Calculated properties

r2SCAN+rVV10 gives the etch step (*Si)2(*SiH)SiH + HCl(g) → (*Si)(*SiH)SiHCl + *SiH (HCl breaking the Si-Si back bond; doped with As; As in place of a subsurface Si, two bonds from the site) on H/Si(100)-(2×1) with H-Si-Si-H dimers (1.18 nm² surface cell) (remark: not checked against measurements; a state is metallic, and so sensitive to the k-mesh) an adsorption energy before reaction (negative if bound) of -0.17 eV and a reaction energy (from the separated reactants to the product, at the best site found) of -0.18 eV.